First-principles data

* O vacancy decorated with H and F near the interface of amorphous HfO2 on amorphous SiO2, 0.3 Å deep in a-HfO2, measured from interface 1: HISS (remark: one site in one model; a lower structure may be missing; not checked against measurements) ΔE_pass vs. gas-phase H2 and F2 molecules, negative if exothermic, EF at the mid-gap of a-HfO2 -4.92 eV, passivation reaction energy (negative if exothermic) from HF, Fermi level at mid-gap of amorphous HfO2 -1.88 eV
* regular Si-Si bond with added H and F near the interface of SiO2 on Si0.75Ge0.25(001) strained to Si, distance from interface 1 into the Si0.75Ge0.25: 1.6 Å: DFT-r2SCAN (remark: one site in one model; its depth differs with its charge; not checked against measurements) passivation reaction energy (negative if exothermic) exchanging atoms with H2 molecules and F2 molecules at a Fermi level at mid-gap of Si0.75Ge0.25 -3.90 eV, passivation reaction energy (negative if exothermic) from HF (Fermi level at mid-gap of Si0.75Ge0.25) -1.08 eV